RPBE//r2SCAN+rVV10 run on unmodified (001) face of monoclinic-phase HfO2, etch step *HfF + HF(g) → *HfF-F + H (on 1 O), where F is shared with Hf (HF splitting its H-F bond; once the site has reacted with 1 HF), surface area of 1.06 nm² per cell (remark: not checked against measurements; the surface is metastable, as it has a lower form) finished: initial-state adsorption energy E_ads (negative values indicate binding) = -0.18 eV, E(product) − E(separated reactants) = -1.70 eV
ωB97M-V//r2SCAN+rVV10 run on bare rutile TiO2(110), reaction N2H4 → NHNH2* + H* (dissociative adsorption), 1.15 nm² cell (remark: not checked against measurements; sensitive to the slab's thickness) finished: binding energy before reaction (negative if bound) = -1.96 eV, energy of the product relative to the separated reactants = -1.51 eV